Calculated properties

With rev-vdW-DF2, we obtain for GeH2 (germylene) (P4_32_12, No. 96) (sheared by +1.12% between the [100] and [001] axes) a strain energy per atom of 0.053 meV/atom and a shear stress component of 0.099 GPa.

With PBE+D3(BJ), we obtain for In2Ga2SSe3 (P3m1, No. 156) (+4.5% (0001) biaxial strain, out-of-plane dimension fixed) a strain energy per atom of 28.78 meV/atom and an average in-plane stress (tensile positive) of 3.568 GPa.